{"formula": "Hf₂Ba₃Se₇", "sg": "#139", "xc": "PET-OMat-S (machine-learned potential)", "incompressibility [GPa]": 51}
{"formula": "PbGe₂Si₅", "sg": "#25", "case": "under uniaxial strain of -1.2% in the [001] direction", "xc": "PBEsol", "calculated Eg [eV]": 0.00}
{"formula": "Al₃In₃P₂As₄", "sg": "#156", "xc": "PBEsol+D3(BJ)", "calculated Eg [eV]": 0.69}
{"formula": "rubidium hexafluoroplatinate(IV)", "sg": "#164", "xc": "SCAN", "ΔEf [eV per atom]": -2.42}